Computed values

## CoCu [P-6m2], (11-20) surface, 7.4 Å film
PBEsol results
mean distance to the nearest neighbour: 2.364 Å
distance between the film's outermost nuclei: 6.155 Å
shortest distance between two atoms: 2.303 Å

## InNa3O2 [Pmmm, orthorhombic], Zn substituting for In (Zn_In), substitution level 1/4
PBE results
substitution energy: -0.75 eV

## NbP (niobium monophosphide) [I41md, tetragonal], neutral Li at an interstitial site (Li_i), P-rich environment, 36 atoms per supercell
PET-MAD-S 1.6 (machine-learned potential) results
formation energy: 0.76 eV

## phenacite-type germanium(IV) nitride, (0001)-oriented surface, 7.7 Å thick layer
HSE06@PBE results
electron affinity: 4.75 eV

## WMoSi4 [C2/m], (100) surface, 11.8 Å film
PBE results
surface energy: 2.41 J/m2

## ordered Ga0.2Al0.8Sb [R3m, rhombohedral], Si substituting for Sb (Si_Sb) (site 3 of 5), substitution level 1/20
PBE results
remark: doubtful
computed widest gap near the Fermi level: 0.677 eV
experiment: Ga0.2Al0.8Sb (alloy, F-43m): band gap 1.49 eV (300 K, cast ingot, p-type 8.6e17 to 2.8e18 cm-3, optical)

## ordered AlP0.6Sb0.4 [R3m, rhombohedral]
PBE results
volume: 24.3 Å³/atom

## purple plague (AuAl2) [Fm-3m], neutral Al interstitial, 24-atom cell
r²SCAN results
density of states within about 0.4 eV of the Fermi level: 0.221 states/eV per atom

## ordered WS0.5Se1.5 [P3m1, trigonal], neutral native S interstitial (S_i), 24-atom simulation cell, with respect to the elemental phases
optB88-vdW results
formation energy: 1.98 eV

## Au3AsS3 [R3c, rhombohedral]
PET-MAD-S 1.6 (machine-learned potential) results
volume: 22.2 Å³/atom

## TiV2C3 [Immm, orthorhombic]
GFN1-xTB (tight binding) results
shear modulus (Hill average): 124.1 GPa
Young's modulus (Hill average): 317.5 GPa
highest zone-centre vibration of the computed cell: 624.4 cm⁻¹
energy of mixing from TiC and VC in the Fm-3m structure: -111.9 meV/atom
Poisson's ratio (Hill average): 0.279
longitudinal speed of sound in a polycrystal: 8.358 km/s

## Cu2TlTe2 [I4/mmm, tetragonal], Ag substituting for Cu (Ag_Cu), substitution level 1/10
PBEsol results
substitution energy: 0.16 eV

## HfMoN2 [P-6m2, hexagonal], (11-20)-oriented surface, 8.9 Å thick layer
r²SCAN results
work function: 3.97 eV

## Li2TaNbO6 [R3, rhombohedral]
HSE06@PBE results
computed band gap: 5.44 eV

## MnAu2 [I4/mmm, tetragonal], (001)-oriented surface, 12.9 Å thick layer
PBE results
remark: doubtful: it includes the strain energy of another functional's geometry
surface energy: 1.16 J/m2

## 2H-molybdenum(IV) selenide [P63/mmc, hexagonal]
rev-vdW-DF2 results
computed widest gap near the Fermi level: 0.815 eV
computed gap between filled and empty levels: 0.815 eV
experiment: band gap 1.06 eV (single crystal, indirect, photocurrent spectroscopy)

## NaLiNb2O6 [R3, rhombohedral], neutral vacancy on the Li sublattice (V_Li), 40-atom simulation cell
PBE results
net spin moment of the cell: 0.954 μB
largest spin moment on one atom: 0.063 μB

## YOCl (yttrium oxide chloride), nanosheet
PBEsol results
ionization potential: 7.30 eV

## Fe6Sn2GeSi3 [P-6m2]
LDA results
density of states within about 0.4 eV of the Fermi level: 0.922 states/eV per atom
spin polarisation near the Fermi level: -58.53 %
largest spin moment on one atom: 1.161 μB

## HfSnO4 [Cmmm, orthorhombic], (010)-oriented surface, 3.5 Å thick layer
r²SCAN+rVV10 results
surface energy: 2.41 J/m2

## WHf2ReSe8 [Pmm2, orthorhombic]
LDA results
computed band gap: 0.00 eV

## Al2Pd3 [I4/mmm], (110) surface, 6.5 Å film
PET-OMat-S (machine-learned potential) results
surface energy: 1.20 J/m2

## AgCu4Al5 [Cm]
PBEsol results
formation energy: -0.18 eV/atom

## HfSnS2Se2, sheet
r²SCAN+SOC results
density of states within about 0.4 eV of the Fermi level: 0.120 states/eV per atom